Simulation summary

Crystal & Case & Functional & Remark & Result \\
\hline
a-GaZnO (Ga:Zn = 2:1) & O vacancy (charge +1; the missing O was bonded to 2 Ga and 1 Zn; nearest metals Ga at 1.8 Å, Zn at 2.4 Å, Ga at 3.0 Å, Ga at 3.1 Å and Ga at 3.2 Å) & r²SCAN & not checked against measurements; a learned potential made the glass; this form is never the stable one in HSE06 & standard deviation of the whole ESR pattern from In, Ga and H hyperfine splittings 134.1 mT; standard deviation of the whole ESR pattern from In, Ga and H hyperfine splittings (without the nucleus that adds most) 3.4 mT; participation ratio of the spin (as a share of a cell of about 170 atoms) 0.020 \\
In-Ga-Zn oxide (amorphous, 1:4:1 metal atomic ratio) & O vacancy (charge +1; the missing O was bonded to 3 Ga; nearest metals Ga at 1.7 Å, Ga at 2.0 Å, Ga at 2.1 Å, Ga at 2.8 Å and Ga at 3.4 Å) & r²SCAN & not checked against measurements; a learned potential made the glass; this form is never the stable one in HSE06 & standard deviation of the whole ESR pattern from In, Ga and H hyperfine splittings 82.3 mT; standard deviation of the whole ESR pattern from In, Ga and H hyperfine splittings (without the nucleus that adds most) 21.4 mT; participation ratio of the spin (as a share of a cell of about 170 atoms) 0.035 \\
amorphous In-Ga-Zn oxide (In:Ga:Zn = 4:2:3) & interstitial H (charge 0; as H on metal; nearest metals Zn at 1.8 Å, Ga at 2.6 Å, Zn at 2.8 Å, In at 2.8 Å and In at 3.1 Å) & HSE06 on r²SCAN geometries & not checked against measurements; a learned potential made the glass; the structure isn't a minimum in HSE06; this form is never the stable one in HSE06 & standard deviation of the whole ESR pattern from In, Ga and H hyperfine splittings 20.1 mT; standard deviation of the whole ESR pattern from In, Ga and H hyperfine splittings (without the nucleus that adds most) 7.9 mT; participation ratio of the spin (as a share of a cell of about 170 atoms) 0.028 \\
In-Ga-Zn oxide (amorphous, 1:1:2 metal atomic ratio) & O vacancy (charge +1; the missing O was bonded to 2 In and 2 Zn; nearest metals In at 2.0 Å, Zn at 2.0 Å, In at 2.5 Å, Zn at 2.6 Å and Zn at 3.5 Å) & r²SCAN & not checked against measurements; a learned potential made the glass; this form is never the stable one in HSE06 & standard deviation of the whole ESR pattern from In, Ga and H hyperfine splittings 476.6 mT; standard deviation of the whole ESR pattern from In, Ga and H hyperfine splittings (without the nucleus that adds most) 6.8 mT; participation ratio of the spin (as a share of a cell of about 160 atoms) 0.035 \\
a-InGaO (In:Ga = 1:5) & O vacancy (charge +1; the missing O was bonded to 3 Ga; nearest metals Ga at 1.6 Å, Ga at 1.8 Å, Ga at 2.1 Å, Ga at 3.2 Å and Ga at 3.9 Å) & LAK on r²SCAN geometries & not checked against measurements; a learned potential made the glass; this form is never the stable one in HSE06 & standard deviation of the whole ESR pattern from In, Ga and H hyperfine splittings 68.3 mT; standard deviation of the whole ESR pattern from In, Ga and H hyperfine splittings (without the nucleus that adds most) 24.7 mT; participation ratio of the spin (as a share of a cell of about 180 atoms) 0.041 \\
amorphous InGaZnO4 (cooled at 3 K/ps) & interstitial H (charge 0; as H on metal; nearest metals Zn at 1.7 Å, Ga at 2.1 Å, Zn at 2.8 Å, Ga at 3.2 Å and In at 3.4 Å) & LAK on r²SCAN geometries & not checked against measurements; a learned potential made the glass; this form is never the stable one in HSE06 & standard deviation of the whole ESR pattern from In, Ga and H hyperfine splittings 16.3 mT; standard deviation of the whole ESR pattern from In, Ga and H hyperfine splittings (without the nucleus that adds most) 4.5 mT; participation ratio of the spin (as a share of a cell of about 170 atoms) 0.039 \\
In-Ga-Zn oxide (amorphous, 1:3:2 metal atomic ratio) & O vacancy (charge +1; the missing O was bonded to 1 In, 1 Ga and 1 Zn; nearest metals Zn at 1.7 Å, Ga at 1.9 Å, In at 2.6 Å, Ga at 3.0 Å and Ga at 3.0 Å) & HSE06 on r²SCAN geometries & not checked against measurements; a learned potential made the glass; this form is never the stable one in HSE06 & standard deviation of the whole ESR pattern from In, Ga and H hyperfine splittings 70.1 mT; standard deviation of the whole ESR pattern from In, Ga and H hyperfine splittings (without the nucleus that adds most) 9.5 mT; participation ratio of the spin (as a share of a cell of about 170 atoms) 0.039 \\
In-Ga-Zn oxide (amorphous, 3:1:1 metal atomic ratio) & O vacancy (charge +1; the missing O was bonded to 1 In and 3 Zn; nearest metals In at 2.1 Å, Zn at 2.2 Å, Zn at 2.5 Å, Zn at 2.7 Å and Zn at 3.3 Å) & LAK on r²SCAN geometries & not checked against measurements; a learned potential made the glass; it may ionize in a larger cell; this form is never the stable one in HSE06 & standard deviation of the whole ESR pattern from In, Ga and H hyperfine splittings 418.9 mT; standard deviation of the whole ESR pattern from In, Ga and H hyperfine splittings (without the nucleus that adds most) 38.9 mT; participation ratio of the spin (as a share of a cell of about 170 atoms) 0.059 \\
a-InZnO (In:Zn = 5:1) & O vacancy holding two H (charge +1; as two H on metals; the missing O was bonded to 3 In; nearest metals In at 2.1 Å, In at 2.1 Å, In at 2.2 Å, Zn at 3.3 Å and Zn at 3.4 Å) & LAK on r²SCAN geometries & not checked against measurements; a learned potential made the glass; the structure isn't a minimum in HSE06; this form is never the stable one in HSE06 & standard deviation of the whole ESR pattern from In, Ga and H hyperfine splittings 17.5 mT; standard deviation of the whole ESR pattern from In, Ga and H hyperfine splittings (without the nucleus that adds most) 12.9 mT; participation ratio of the spin (as a share of a cell of about 170 atoms) 0.036 \\
amorphous form of Ga2O3 & O vacancy holding one H (charge 0; as H on metal; the missing O was bonded to 3 Ga; nearest metals Ga at 1.7 Å, Ga at 1.8 Å, Ga at 1.9 Å, Ga at 3.3 Å and Ga at 3.3 Å) & r²SCAN & not checked against measurements; a learned potential made the glass; this form is never the stable one in HSE06 & standard deviation of the whole ESR pattern from In, Ga and H hyperfine splittings 116.7 mT; standard deviation of the whole ESR pattern from In, Ga and H hyperfine splittings (without the nucleus that adds most) 26.6 mT; participation ratio of the spin (as a share of a cell of about 180 atoms) 0.033 \\
a-InGaO (In:Ga = 1:2) & O vacancy (charge +1; the missing O was bonded to 3 Ga; nearest metals Ga at 1.6 Å, Ga at 1.9 Å, Ga at 2.2 Å, In at 3.2 Å and Ga at 3.7 Å) & HSE06 on r²SCAN geometries & not checked against measurements; a learned potential made the glass; this form is never the stable one in HSE06 & standard deviation of the whole ESR pattern from In, Ga and H hyperfine splittings 69.4 mT; standard deviation of the whole ESR pattern from In, Ga and H hyperfine splittings (without the nucleus that adds most) 33.0 mT; participation ratio of the spin (as a share of a cell of about 180 atoms) 0.039 \\
a-InGaO (In:Ga = 3:1) & O vacancy (charge +1; the missing O was bonded to 2 In and 1 Ga; nearest metals Ga at 1.8 Å, In at 2.5 Å, In at 2.6 Å, Ga at 2.9 Å and In at 3.6 Å) & r²SCAN & not checked against measurements; a learned potential made the glass; it may ionize in a larger cell; this form is never the stable one in HSE06 & standard deviation of the whole ESR pattern from In, Ga and H hyperfine splittings 90.2 mT; standard deviation of the whole ESR pattern from In, Ga and H hyperfine splittings (without the nucleus that adds most) 19.9 mT; participation ratio of the spin (as a share of a cell of about 180 atoms) 0.032 \\
a-InZnO (In:Zn = 1:3) & interstitial H (charge 0; as H on metal; nearest metals Zn at 1.8 Å, Zn at 1.8 Å, Zn at 2.4 Å, Zn at 3.0 Å and Zn at 3.1 Å) & HSE06 on r²SCAN geometries & not checked against measurements; a learned potential made the glass; the structure isn't a minimum in HSE06; this form is never the stable one in HSE06 & standard deviation of the whole ESR pattern from In, Ga and H hyperfine splittings 15.4 mT; standard deviation of the whole ESR pattern from In, Ga and H hyperfine splittings (without the nucleus that adds most) 5.5 mT; participation ratio of the spin (as a share of a cell of about 150 atoms) 0.045 \\
In-Ga-Zn oxide (amorphous, 1:1:4 metal atomic ratio) & O vacancy (charge +1; the missing O was bonded to 1 In, 1 Ga and 2 Zn; nearest metals Ga at 1.8 Å, Zn at 2.2 Å, In at 2.5 Å, Zn at 2.6 Å and Zn at 3.2 Å) & r²SCAN & not checked against measurements; a learned potential made the glass; this form is never the stable one in HSE06 & standard deviation of the whole ESR pattern from In, Ga and H hyperfine splittings 66.5 mT; standard deviation of the whole ESR pattern from In, Ga and H hyperfine splittings (without the nucleus that adds most) 8.3 mT; participation ratio of the spin (as a share of a cell of about 160 atoms) 0.054 \\
a-GaZnO (Ga:Zn = 1:1) & O vacancy holding one H (charge 0; as H on metal; the missing O was bonded to 1 Ga and 3 Zn; nearest metals Zn at 2.0 Å, Zn at 2.0 Å, Ga at 2.0 Å, Zn at 2.1 Å and Zn at 3.6 Å) & LAK on r²SCAN geometries & not checked against measurements; a learned potential made the glass; this form is never the stable one in HSE06 & standard deviation of the whole ESR pattern from In, Ga and H hyperfine splittings 80.1 mT; standard deviation of the whole ESR pattern from In, Ga and H hyperfine splittings (without the nucleus that adds most) 4.7 mT; participation ratio of the spin (as a share of a cell of about 160 atoms) 0.043 \\
amorphous In-Ga-Zn oxide (In:Ga:Zn = 1:2:1) & O vacancy (charge +1; the missing O was bonded to 1 In, 1 Ga and 1 Zn; nearest metals Ga at 1.9 Å, Zn at 2.3 Å, In at 2.5 Å, Ga at 3.2 Å and Zn at 3.2 Å) & r²SCAN & not checked against measurements; a learned potential made the glass; this form is never the stable one in HSE06 & standard deviation of the whole ESR pattern from In, Ga and H hyperfine splittings 87.5 mT; standard deviation of the whole ESR pattern from In, Ga and H hyperfine splittings (without the nucleus that adds most) 29.2 mT; participation ratio of the spin (as a share of a cell of about 170 atoms) 0.037 \\